monoclinic hafnium dioxide, substitutional Ta impurity at the Hf site complexed with a substitutional S impurity at the O site, charge 0, spin 1/2, on the O site with 3 Hf at a mean 2.08 Å, about C1 symmetry, nucleus: O with 1 Ta at 2.11 Å and 3 Hf at 2.14 to 2.25 Å, 2.11 Å from the atom with the most spin by r²SCAN on HSE06 geometries (remark: in a test radical the isotropic part was over 25% off the all-electron value) -> isotropic ¹⁷O hyperfine coupling a -5.55 MHz, axial ¹⁷O hyperfine coupling b (A∥ = a + 2b) -6.51 MHz